{"compound": "underdense amorphous InGaZnO4 of density 4.75 g/cm³", "system": "O atom (of a hydroxyl; neighbours In at 2.24 Å (which has 6 O), In at 2.25 Å (6 O), In at 2.25 Å (5 O); H at 0.977 Å; 0.98 Å from the defect) at interstitial H (charge +1; as a hydroxyl; nearest metals In at 2.8 Å, In at 2.8 Å, Ga at 2.8 Å, In at 2.9 Å and Ga at 2.9 Å), 1 eV broadening applied, energy calibrant: measured ZnO peak", "method": "r²SCAN with half a core hole", "remark": "such values missed their lab check; a learned potential made the glass", "oxygen K-edge XAS onset (0.25 Mb cross-section threshold) [eV]": 533.42, "absorption-weighted mean photon energy ⟨E⟩ at the O K edge from 528 to 548 eV [eV]": 539.71, "1st peak energy in O K-XANES (of 2 peaks) [eV]": 535.5, "energy of the 2nd of 2 peaks in the O K-edge XANES [eV]": 539.8}